compound & functional & remark & result \\
\hline
interface of Al0.3125Ga0.6875As0.125Sb0.875 with AlAsSb (56.25% Sb) grown on InAs(001) & HSE06 + SOC & - & electron barrier from Al0.3125Ga0.6875As0.125Sb0.875 into AlAs0.4375Sb0.5625 -0.00861 eV; hole barrier from Al0.3125Ga0.6875As0.125Sb0.875 into AlAs0.4375Sb0.5625 0.427 eV; theoretical band gap of Al0.3125Ga0.6875As0.125Sb0.875 0.918 eV; theoretical band gap of AlAs0.4375Sb0.5625 1.34 eV \\
interface of Si0.5625Ge0.34375Sn0.09375 with SiGe (43.75% Ge) grown on Si0.5625Ge0.4375(001) & HSE06 + SOC & - & electron barrier from Si0.5625Ge0.34375Sn0.09375 into Si0.5625Ge0.4375 0.00924 eV; hole barrier from Si0.5625Ge0.34375Sn0.09375 into Si0.5625Ge0.4375 0.208 eV; theoretical band gap of Si0.5625Ge0.34375Sn0.09375 0.764 eV; theoretical band gap of Si0.5625Ge0.4375 0.981 eV \\
Zn0.1875Cd0.8125Se/Zn0.5Cd0.5Se on Zn0.125Cd0.875Se(001) & HSE06 + SOC & - & electron barrier from Zn0.1875Cd0.8125Se into Zn0.5Cd0.5Se 0.200 eV; hole barrier from Zn0.1875Cd0.8125Se into Zn0.5Cd0.5Se -0.0873 eV; theoretical band gap of Zn0.1875Cd0.8125Se 1.48 eV; theoretical band gap of Zn0.5Cd0.5Se 1.59 eV \\
interface of SrHfO3 with Sr0.5Pb0.5HfO3 grown on SrHfO3(001) & a dielectric-dependent hybrid + SOC & this method failed a lab check: barrier for electrons & electron barrier from SrHfO3 into Sr0.5Pb0.5HfO3 -0.960 eV \\
interface of β-Al0.5In0.5GaO3 with β-Al0.5In0.25Ga1.25O3 grown on β-In0.25Ga1.75O3(001) & a dielectric-dependent hybrid + SOC & - & electron barrier from β-Al0.5In0.5GaO3 into β-Al0.5In0.25Ga1.25O3 0.175 eV; theoretical band gap of β-Al0.5In0.5GaO3 4.72 eV; theoretical band gap of β-Al0.5In0.25Ga1.25O3 4.98 eV \\
interface of MgZnO (25% Mg) with ZnO grown on In0.3125Al0.6875N(0001) & HSE06 + SOC & - & electron barrier from Mg0.25Zn0.75O into ZnO -0.369 eV; theoretical band gap of Mg0.25Zn0.75O 3.04 eV; theoretical band gap of ZnO 2.47 eV \\
interface of In0.9375Al0.0625As0.125P0.875 with AlAsSb (50% Sb) grown on AlAs0.5Sb0.5(001) & HSE06 + SOC & - & electron barrier from In0.9375Al0.0625As0.125P0.875 into AlAs0.5Sb0.5 0.594 eV; hole barrier from In0.9375Al0.0625As0.125P0.875 into AlAs0.5Sb0.5 -0.344 eV; theoretical band gap of In0.9375Al0.0625As0.125P0.875 1.32 eV; theoretical band gap of AlAs0.5Sb0.5 1.57 eV \\
interface of In0.25Al0.1875Ga0.5625As with AlAs grown on GaAs(001) & HSE06 + SOC & - & electron barrier from In0.25Al0.1875Ga0.5625As into AlAs 0.138 eV; hole barrier from In0.25Al0.1875Ga0.5625As into AlAs 0.569 eV; theoretical band gap of In0.25Al0.1875Ga0.5625As 1.26 eV; theoretical band gap of AlAs 1.97 eV \\